Simulation summary

* a-InGaZnO₄ cooled at a rate of 270 × 10¹² K/s, O atom (bonded to 2 Ga and 1 Zn at 1.82 to 1.99 Å), pristine, quenched model 4: r2SCAN with semicore states (remark: such values missed their lab check; a learned potential made the glass) ¹⁷O quadrupole coupling C_Q (eQV_zz/h) 5.50 MHz
* amorphous In-Ga-Zn-O (In:Ga:Zn = 2:1:1), O atom (bonded to 1 In, 2 Ga and 1 Zn at 1.90 to 2.27 Å), pristine, quenched model 7: LAK on r2SCAN geometries (remark: such values missed their lab check; a learned potential made the glass) ¹⁷O quadrupole coupling C_Q (eQV_zz/h) 4.06 MHz
* amorphous In-Ga-Zn-O (In:Ga:Zn = 10:1:1), O atom (bonded to 4 In; to 3 In without the defect; 3.76 Å from the defect) at an O vacancy holding one H (charge +1; as H on metal; the missing O was bonded to 4 In; nearest metals In at 2.2 Å, In at 2.2 Å, In at 2.3 Å, In at 2.3 Å and In at 3.4 Å): LAK on r2SCAN geometries (remark: such values missed their lab check; a learned potential made the glass) ¹⁷O quadrupole coupling C_Q (eQV_zz/h) 3.20 MHz
* amorphous indium gallium oxide with an atomic In:Ga ratio of 1:5, O atom (bonded to 1 In and 2 Ga; 3.93 Å from the defect) at an O vacancy holding one H (charge -1; as H on metal; the missing O was bonded to 1 In and 2 Ga; nearest metals Ga at 1.9 Å, In at 2.0 Å, Ga at 2.4 Å, Ga at 3.4 Å and Ga at 3.6 Å): LAK on r2SCAN geometries (remark: such values missed their lab check; a learned potential made the glass; metals trap two of the electrons, and in HSE06 such forms are almost never as stable as charge +1) ¹⁷O quadrupole coupling C_Q (eQV_zz/h) 4.27 MHz
* amorphous In-Ga-Zn oxide (In:Ga:Zn = 1:1:2), O atom (bonded to 2 In and 2 Zn; 2.80 Å from the defect) at an O vacancy holding one H (charge +1; as H on metal; the missing O was bonded to 1 In and 3 Zn; nearest metals Zn at 1.8 Å, In at 2.1 Å, Zn at 2.3 Å, Zn at 2.5 Å and Zn at 3.6 Å): HSE06 on r2SCAN geometries (remark: such values missed their lab check; a learned potential made the glass) ¹⁷O quadrupole coupling C_Q (eQV_zz/h) -3.79 MHz
* amorphous In-Ga-Zn-O (In:Ga:Zn = 1:3:2), O atom (bonded to 2 Ga and 2 Zn at 1.84 to 2.16 Å), pristine, quenched model 4: r2SCAN with semicore states (remark: such values missed their lab check; a learned potential made the glass; the sign means little, as η is near 1) ¹⁷O quadrupole coupling C_Q (eQV_zz/h) -2.89 MHz
* amorphous In-Ga-Zn-O (In:Ga:Zn = 3:1:2), O atom (bonded to 3 In at 2.08 to 2.10 Å), pristine, quenched model 4: r2SCAN with semicore states (remark: such values missed their lab check; a learned potential made the glass) ¹⁷O quadrupole coupling C_Q (eQV_zz/h) 5.01 MHz
* amorphous In-Ga-Zn-O (In:Ga:Zn = 4:1:1), O atom (bonded to 3 In and 1 Ga; 3.62 Å from the defect) at interstitial H (charge +1; as a hydroxyl; nearest metals In at 2.7 Å, Ga at 2.7 Å, In at 2.7 Å, In at 2.8 Å and In at 2.9 Å): LAK on r2SCAN geometries (remark: such values missed their lab check; a learned potential made the glass) ¹⁷O quadrupole coupling C_Q (eQV_zz/h) -1.83 MHz
* amorphous In-Ga-Zn-O (In:Ga:Zn = 4:2:3), O atom (bonded to 2 In and 1 Ga; 3.62 Å from the defect) at interstitial H (charge +1; as a hydroxyl; nearest metals Zn at 2.2 Å, Zn at 2.6 Å, In at 2.6 Å, In at 2.7 Å and In at 2.8 Å): r2SCAN (remark: such values missed their lab check; a learned potential made the glass) ¹⁷O quadrupole coupling C_Q (eQV_zz/h) 6.01 MHz, EFG asymmetry parameter η 0.40
* amorphous indium zinc oxide with an atomic In:Zn ratio of 1:1, O atom (bonded to 4 In; 3.42 Å from the defect) at interstitial H (charge -1; as a hydroxyl; nearest metals Zn at 2.7 Å, In at 2.7 Å, In at 2.8 Å, Zn at 2.8 Å and In at 3.0 Å): r2SCAN (remark: such values missed their lab check; a learned potential made the glass; it may ionize in a larger cell; metals trap two of the electrons, and in HSE06 such forms are almost never as stable as charge +1; includes a lasting rearrangement of the glass) ¹⁷O quadrupole coupling C_Q (eQV_zz/h) 1.44 MHz, EFG asymmetry parameter η 0.86